First-principles data

Q: What does r2SCAN meta-GGA give for a carbon substitutional on phosphorus (site 1 of 4) in ordered InP0.5As0.5 [R3m, No. 160] (1-in-12 replacement)?
A: The substitutional energy is 3.50 eV.

Q: What does r²SCAN+SOC give for Zr substituting for Al (site 1 of 2) in D022 TiAl3 [I4/mmm] (1 in 27)?
A: The substitutional energy is 0.48 eV.

Task: estimate the r²SCAN+D3(BJ)-ATM result for a tellurium substitutional on selenium (site 5 of 8) in ZrSn4S2Se8 [P3m1, No. 156] (1-in-24 replacement) (remark: doubtful: it includes the strain energy of another functional's geometry).
Answer: substitutional energy 0.61 eV

Q: What does DFT (PBEsol) give for a rubidium substitutional on barium (14-fold site) in Ba5SnGe2 [Fmmm, No. 69] (1-in-20 replacement)?
A: The substitutional energy is 0.79 eV.

Q: What does HSE06 hybrid DFT give for a molybdenum substitutional on magnesium in post-perovskite magnesium metagermanate (1-in-6 replacement) (remark: doubtful: it includes the strain energy of another functional's geometry)?
A: The substitutional energy is 5.92 eV.

Q: What does DFT (PBEsol) give for Sn substituting for Sb in Sr2ZnSb2 [Ibam] (1 in 12) (remark: doubtful: it relaxed to a cell whose proportions differ from the given one's by over 8%)?
A: The substitutional energy is 1.15 eV.

Task: estimate the DFT-LDA result for a tellurium substitutional on silicon in akimotoite (magnesium metasilicate) [R-3, No. 148] (1-in-8 replacement) (remark: doubtful: it includes the strain energy of another functional's geometry).
Answer: substitutional energy 7.95 eV

Q: What does WC give for a thallium substitutional on gallium (4-fold site) in Sr2Ni4Ga3Sn [C222, No. 21] (1-in-9 replacement) (remark: doubtful: it includes the strain energy of another functional's geometry)?
A: The substitutional energy is 0.88 eV.